We ran r2SCAN on ScRh2Ge2 [I4/mmm] and found that its N(E) within ~0.4 eV of EF is 0.463 states/eV per atom.
We ran HSE06 on W2ZnO4 [Fd-3m] (-2.25% biaxial strain in the (111) plane) and found that its N(E) within ~0.4 eV of EF is 0.310 states/eV per atom, its strain energy Es is 4.320 meV per atom and its avg. in-plane stress (+ = tension) is -2.609 GPa.